{"formula": "Tl3TaS4", "sg": "I-43m", "xc": "r2SCAN+rVV10", "density ρ [g/cc]": 6.84, "E_hull (compound itself excluded from the hull) [meV per atom]": -34, "E_coh [eV atom⁻¹]": 4.25}
{"formula": "K2AuSb", "sg": "Cmcm", "xc": "r2SCAN+rVV10", "density ρ [g/cc]": 5.01, "E_hull (compound itself excluded from the hull) [meV per atom]": -37, "E_coh [eV atom⁻¹]": 2.70}
{"formula": "TaNbO2N2", "sg": "P2_1", "xc": "HSE06", "computed minimum direct band gap [eV]": 3.06, "computed energy gap including spin-orbit interaction [eV]": 2.87}
{"formula": "zinc-blende GaP", "xc": "a search for surface states (r2SCAN)", "computed band gap narrowing due to unoccupied surface states [eV]": 0.52, "computed in-gap extent of occupied surface states above the bulk VBM [eV]": 0.00, "computed portion of the bandgap spanned by surface states [eV]": 0.52}